Calculated properties

- Hf2Pt2InSb (space group I-42d, No. 122), (001)-oriented surface, outermost layer Hf2InSb, subsurface 2 Pt: DFT-r2SCAN electron work function 3.73 eV
- YIrO5 (space group C2/c, No. 15), (110)-oriented surface, outermost layer O, subsurface O and O: DFT-r2SCAN electron work function 6.68 eV
- Ti8GeSi7 (space group P-1), (001) surface, ending in Ti4GeSi3 over Ti4Si4: DFT-r2SCAN electron work function 3.96 eV
- Ba3YMnS6 (space group R-3c), (01-12) surface, ending in half a plane of S over S and BaY: r²SCAN+rVV10 electron work function 5.08 eV
- Ag3TaTe4 (space group P-43m), (111) surface, ending in Ta over 4 Te: r²SCAN+rVV10 electron work function 4.53 eV
- Cu2HgSnTe3S (space group Cm, No. 8), (001)-oriented surface, outermost layer a half-occupied layer of Cu, subsurface Te: r²SCAN+rVV10 electron work function 4.90 eV
- Cu2InO4 (space group I41/a), (110) surface, ending in O over In: DFT-r2SCAN electron work function 6.04 eV
- Ti5Mn4Fe (space group P4/mmm, No. 123), (100)-oriented surface, outermost layer Mn4Fe, subsurface 5 Ti: DFT-r2SCAN electron work function 3.66 eV
- alpha-titanium nitride iodide (space group Pmmn, No. 59), (001)-oriented surface, outermost layer I, subsurface Ti: r²SCAN+rVV10 electron work function 5.47 eV
- TaMnP (space group Pnma, No. 62), (112)-oriented surface, outermost layer MnP2, subsurface Ta: DFT-r2SCAN electron work function 4.22 eV
- Cd2GeAs4 (space group Pnma, No. 62), (100)-oriented surface, outermost layer As, subsurface Cd2As: DFT-r2SCAN electron work function 4.96 eV
- TiV3O8 (space group Cm), (100) surface, ending in O over V: DFT-r2SCAN electron work function 4.71 eV
- NdOs4P12 (space group Im-3), (110) surface, ending in P over 2 P: DFT-r2SCAN electron work function 4.71 eV
- Sr2Rh (space group Fm-3m, No. 225), (110)-oriented surface, outermost layer a half-occupied layer of Sr2Rh, subsurface Sr2Rh: DFT-r2SCAN electron work function 2.51 eV
- Ti4O (space group Pmmm, No. 47), (100)-oriented surface, outermost layer Ti6O2, subsurface Ti6O: DFT-r2SCAN electron work function 3.99 eV
- full-Heusler Ru2VGa, (111)-oriented surface, outermost layer Ru, subsurface V: DFT-r2SCAN electron work function 4.53 eV
- Li2Sr3 (space group P4_2/mnm, No. 136), (001)-oriented surface, outermost layer 2 Sr, subsurface Li: DFT-r2SCAN electron work function 2.56 eV
- NdPtSn (space group P-62m, No. 189), (10-10)-oriented surface, outermost layer Nd, subsurface Pt: DFT-r2SCAN electron work function 3.00 eV
- SmTl (space group Pm-3m, No. 221), (111)-oriented surface, outermost layer Sm, subsurface Tl: DFT-r2SCAN electron work function 2.69 eV
- VCoGe (space group Pnma, No. 62), (001)-oriented surface, outermost layer Ge, subsurface V: DFT-r2SCAN electron work function 4.42 eV
- SrMg4Pd (space group Pmma, No. 51), (101)-oriented surface, outermost layer Mg, subsurface Sr: DFT-r2SCAN electron work function 3.16 eV
- YFe6Ga6 (space group Immm, No. 71), (101)-oriented surface, outermost layer YFe2Ga2, subsurface Ga: DFT-r2SCAN electron work function 3.84 eV
- NdAgPb (space group P6_3mc, No. 186), (10-12)-oriented surface, outermost layer Pb, subsurface Ag and 2 Nd: DFT-r2SCAN electron work function 3.78 eV
- Rh3PdIn4 (space group R-3m, No. 166), (10-11)-oriented surface, outermost layer a half-occupied layer of Pd, subsurface In: DFT-r2SCAN electron work function 4.23 eV
- γ′-Fe3NiN, (111)-oriented surface, outermost layer Fe3Ni, subsurface N: DFT-r2SCAN electron work function 4.88 eV
- YCoC2 (space group Amm2), (011) surface, ending in half a plane of Y over C: DFT-r2SCAN electron work function 2.42 eV
- Ca4Fe9O17 (space group C2, No. 5), (110)-oriented surface, outermost layer O, subsurface Ca, FeO, Ca, O and O: DFT-r2SCAN electron work function 2.93 eV
- MnAl (space group Pmma), (101) surface, ending in Al over Mn and Al: DFT-r2SCAN electron work function 4.42 eV
- NbAs (space group I41md), (103) surface, ending in Nb over NbAs: DFT-r2SCAN electron work function 3.78 eV
- Sc6Ga2O (space group Fm-3m, No. 225), (110)-oriented surface, outermost layer a half-occupied layer of Sc, subsurface Sc2Ga2O: DFT-r2SCAN electron work function 2.84 eV
- Sc2NiCuGa4 (space group Amm2), (001) surface, ending in Sc over 2 Ga and Cu: DFT-r2SCAN electron work function 3.59 eV
- Ti6Ru7Al16 (space group Fm-3m, No. 225), (100)-oriented surface, outermost layer Ti4Ru3, subsurface 4 Al: DFT-r2SCAN electron work function 3.82 eV